Computed values

Task: estimate the HSE06 on r²SCAN geometries result for Ia-3 In2O3 containing 1.9×10²¹ F atoms/cm³ in place of 4.17% of the O atoms (regularly spaced neutral dopants, constrained to the pristine r2SCAN cell, no SO coupling) (remark: not checked against measurements).
Answer: EF relative to the CB edge 1.759 eV

Q: What does r2SCAN give for Si (Fd-3m) doped with 1.85 at.% substitutional As (9.2×10²⁰ cm⁻³) (regularly spaced neutral dopants, constrained to the pristine r2SCAN cell, no SO coupling) (remark: not checked against measurements; the Fermi level is uncertain)?
A: The EF relative to the CB edge is 0.259 eV.

Q: What does TASK on r²SCAN geometries give for ZnO (hexagonal, P63mc) with 6.25% Sc occupancy on the Zn site (2.6×10²¹ cm⁻³) (regularly spaced neutral dopants, constrained to the pristine r2SCAN cell, no SO coupling) (remark: not checked against measurements)?
A: The EF relative to the CB edge is 1.666 eV.

Q: What does TASK on r²SCAN geometries give for GaN:Te (P6₃mc) with [Te] = 9.2×10²⁰ cm⁻³ (2.08% of N sites) (regularly spaced neutral dopants, constrained to the pristine r2SCAN cell, no SO coupling) (remark: not checked against measurements)?
A: The EF relative to the CB edge is 1.115 eV.

Q: What does r2SCAN give for Si (Fd-3m) doped with 1.85 at.% substitutional Sb (9.2×10²⁰ cm⁻³) (regularly spaced neutral dopants, constrained to the pristine r2SCAN cell, no SO coupling) (remark: not checked against measurements)?
A: The EF relative to the CB edge is 0.260 eV.

Task: estimate the r2SCAN result for InGaZnO4:W (R3m, 11.1% substitution on the Zn site, [W] = 1.4×10²¹ cm⁻³) (crystalline, separate Ga and Zn layers, periodic dopants (q = 0, site sym. m), undoped r2SCAN cell, w/o SOC) (remark: not checked against measurements).
Answer: EF relative to the CB edge 1.828 eV

Task: estimate the r2SCAN result for In2O3:Hf (Ia-3, [Hf] = 9.5×10²⁰ cm⁻³, 3.12% of In sites) (neutral dopant in a periodic supercell, site coordinated by 6 O, undoped r2SCAN lattice parameters, site symmetry 2, without SOC) (remark: not checked against measurements; another form is close in energy, and other methods may prefer it).
Answer: height of the Fermi level above the conduction band bottom in the undoped crystal with the same free-electron density and a uniform neutralising background 1.212 eV

Q: What does TASK on r²SCAN geometries give for phosphorus-doped SiGe (F-43m) with a dopant concentration of 7.3×10²⁰ atoms/cm³ (3.12% of the silicon replaced) (periodically doped ordered alloy, neutral impurities, r2SCAN cell parameters from before doping, excluding SOC) (remark: not checked against measurements)?
A: The εF − εc for rigid undoped-host bands at matched electron concentration is 0.237 eV and the DOS at the Fermi level in the rigid-band approximation (undoped host, same electron density) is 4.6e+21 per eV per cm³.

Task: estimate the TASK on r²SCAN geometries result for 3C-SiC:Bi (F-43m, [Bi] = 1.8×10²¹ cm⁻³, 3.7% of Si sites) (regularly spaced neutral dopants, constrained to the pristine r2SCAN cell, no SO coupling) (remark: not checked against measurements).
Answer: εF − εc for rigid undoped-host bands at matched electron concentration 0.761 eV and DOS at the Fermi level in the rigid-band approximation (undoped host, same electron density) 4e+21 per eV per cm³

Task: estimate the r2SCAN result for phosphorus-doped SiGe (F-43m) with a dopant concentration of 7.3×10²⁰ atoms/cm³ (3.12% of the germanium replaced) (periodically doped ordered alloy, neutral impurities, r2SCAN cell parameters from before doping, excluding SOC) (remark: not checked against measurements).
Answer: EF relative to the CB edge 0.220 eV

Task: estimate the HSE06 on r²SCAN geometries result for InGaZnO4:Ge (R3m, 11.1% substitution on the Zn site, [Ge] = 1.4×10²¹ cm⁻³) (Ga/Zn layer-ordered crystal, periodic neutral dopants, pristine r2SCAN cell, no SOC) (remark: not checked against measurements).
Answer: height of the Fermi level above the conduction band bottom in the undoped crystal with the same free-electron density and a uniform neutralising background 2.001 eV

Q: What does TASK on r²SCAN geometries give for ZnO (hexagonal, P63mc) with 2.78% Br occupancy on the O site (1.2×10²¹ cm⁻³) (regularly spaced neutral dopants, constrained to the pristine r2SCAN cell, no SO coupling) (remark: not checked against measurements)?
A: The height of the Fermi level above the conduction band bottom in the undoped crystal with the same free-electron density and a uniform neutralising background is 1.150 eV.